Simulation summary

## InGaAl2P2SbAs [Cm, No. 8]
DFT (r2SCAN) results
remark: doubtful
hole effective mass (harmonic mean over directions): 0.276 m_0

## ordered In0.2Al0.8N [I-4, No. 82]
HISS results
remark: doubtful
hole effective mass (harmonic mean over directions): 0.683 m_0

## ScInAl2N4 [C2/m]
hybrid DFT (HSE06) results
remark: doubtful
hole effective mass (harmonic mean over directions): 0.706 m_0

## Li3Ta2NbCo3Al3 [Imm2, No. 44]
WC results
remark: doubtful
hole effective mass (harmonic mean over directions): 0.417 m_0

## LiBa3SrB3N6 [R-3m]
AK13 results
hole effective mass (harmonic mean over directions): 0.939 m_0

## AlSiTe [R-3m], sheet, 1 layer
EV93 results
hole effective mass (harmonic mean over directions): 2.588 m_0

## Bi7SbS12 [Pm, No. 6]
TPSS results
hole effective mass (harmonic mean over directions): 3.998 m_0

## Cs6K4AgAuBi4 [C2/m]
DFT (r2SCAN) results
hole effective mass (harmonic mean over directions): 0.993 m_0
mixing energy relative to Cs3K2AuBi2 and Cs3K2AgBi2 in the R-3m structure: -0.260 meV atom⁻¹

## Rb2SiH5F [I4mm, No. 107]
DFT (PBEsol) results
hole effective mass (harmonic mean over directions): 1.384 m_0
Hill shear modulus: 9.88 GPa
E_Hill: 25.24 GPa
elastic constant C11: 36.11 GPa
elastic constant C12: 12.64 GPa

## Ca4TeSF4 [Cmmm, No. 65]
DFT (r2SCAN) results
hole effective mass (harmonic mean over directions): 0.694 m_0
Hill shear modulus: 27.11 GPa
E_Hill: 71.35 GPa
mixing energy relative to Ca2TeF2 and Ca2SF2 in the I4/mmm structure: 23.26 meV atom⁻¹
ν_VRH: 0.316
longitudinal sound velocity v_l (polycrystalline): 5.277 km s⁻¹

## Janus SnSSe [P3m1], sheet, 1 layer
DFT-LDA results
hole effective mass (harmonic mean over directions): 0.954 m_0

## Y2ScAlO6 [R-3, No. 148]
DFT (r2SCAN) results
hole effective mass (harmonic mean over directions): 0.994 m_0

## Nb2Mo2O11 [R-3m, No. 166], isolated sheet, 1L
rVV10 results
remark: doubtful
hole effective mass (harmonic mean over directions): 1.580 m_0

## YAlNb2O8 [C2, No. 5]
vdW-DF-cx results
remark: doubtful
hole effective mass (harmonic mean over directions): 2.416 m_0

## H3CdSI3 [P1, No. 1], isolated sheet, 1L
GAM results
hole effective mass (harmonic mean over directions): 1.228 m_0

## zinc telluride (ZnTe) [R-3m, No. 166]
rSCAN results
hole effective mass (harmonic mean over directions): 0.344 m_0
observed: ZnTe (phase not stated): hole mass 0.6 m_e (300 K, zincblende and wurtzite not distinguished)